Calculated properties

According to optB88-vdW, the (010) surface of Ni2AlAs (Pmc21) (11.4 Å film) has a vacuum work function of 4.8 eV. At the DFT (PBEsol) level, the (112̄0) surface plane of trigonal NiTeSe (P3m1, no. 156) (slab thickness = 5.5 Å) shows a vacuum work function of 4.9 eV.